Computed values

crystal & space group & case & method & remark & result \\
\hline
bare RuAl(110) surface & - & Ru atom (bonded to 7 C, and to 2 Al and Ru of the surface) of intact adsorbed (2,4-dimethylpentadienyl)(ethylcyclopentadienyl)ruthenium, adsorbed at a surface density of 1.00 × 10¹⁴ per cm² & r2SCAN on r2SCAN+rVV10 geometries & partly dissociated, with a bond stretched by over 18% & net Bader charge of the ruthenium atom in the ground state -0.05 e; Bader charge on Ru in the core-hole state, including the charge of the hole -0.28 e; Bader electron gain ΔN of the adsorbate in response to core ionization (overestimates the transferred charge) 1.00 \\
Ru(0001)-p(2×2)-O (θ = 1/4, hcp sites) & - & surface Ru atom (bonded to 9 Ru, and to Cl and Si of the adsorbate; 1.2 Å below the adsorbate-free surface's top heavy atom) beside the adsorbed product of the step Si2Cl6 → SiCl3* + SiCl3* (SiCl3 = trichlorosilyl), adsorbed at a surface density of 0.99 × 10¹⁴ per cm² & r2SCAN on r2SCAN+rVV10 geometries & the product may have lower forms & net Bader charge of the ruthenium atom in the ground state 0.07 e; Bader charge on Ru in the core-hole state, including the charge of the hole -0.21 e \\
TaN (tantalum nitride) & P$\bar{6}$2m, no. 189 & $\mathrm{Ru_{N}}$ defect & r²SCAN & - & net Bader charge of ruthenium -1.21 e; Ru magnetic moment 0 μ_B; relaxation volume 15.1 Å^3; nearest Ru–Ta separation 2.20 angstrom; nearest Ru–N separation 2.27 angstrom \\
Pd$_2$Si (palladium silicide) & P$\bar{6}$2m, no. 189 & vacancy-mediated ruthenium diffusion, replacing palladium, with a palladium-site vacancy as its partner & r²SCAN & - & ruthenium Bader net charge in the minimum-energy state -0.78 e; μ(Ru) in the lowest-energy state 0 μ_B; ΔV$_{rel}$ (ground state) -6.3 Å^3; closest Ru-Si contact in the lowest-energy structure 2.33 angstrom; closest Ru-Pd contact in the lowest-energy structure 2.85 angstrom \\
Mo$_3$Al & Pm$\bar{3}$n, no. 223 & $\mathrm{Ru_{Al}}$ defect & r²SCAN & - & net Bader charge of ruthenium -0.90 e; Ru magnetic moment 0 μ_B; relaxation volume 1.2 Å^3; nearest Ru–Mo separation 2.76 angstrom \\
IrAl & Pm$\bar{3}$m, no. 221 & vacancy-mediated ruthenium diffusion, Ru substituting for Al together with an Al vacancy as the initial state, whose lowest-energy solute-vacancy complex places Ru on an Ir site & r²SCAN & - & Q$_B$(Ru, TS) from Bader charge analysis -1.95 e; local magnetic moment on Ru in the transition state 0 μ_B; saddle-point relaxation volume 3.1 Å^3; shortest Ru–Al separation in the transition-state geometry 2.29 angstrom; shortest Ru–Ir separation in the transition-state geometry 2.56 angstrom \\